With ωB97X-D3(BJ), we obtain for the transition state of the gas-phase protolysis Ni(CH2CHCH2)Cp + CH3OH → Ni(CH2CHCH2)(CH3O) + CpH (singlet path) an absolute value of the imaginary frequency of 880 1/cm and a Σq_Hirshfeld (atoms of reactant 1) of 0.12 e.
Calculations on an Al atom (bonded to 6 O at 1.88 to 2.15 Å; 4.5 Å into the amorphous Al2O3 from the interface) in a stack of o-HfO2(100) on a-Al2O3 with HSE06 ΔSCF (remark: atoms' shifts narrowly missed their lab check; one small model of the interface; the frozen core made Al's shifts 12% off in test molecules) yield a core-level shift (CLS) of Al 2p from its mean binding energy at interior sites of the amorphous Al2O3 of 0.51 eV.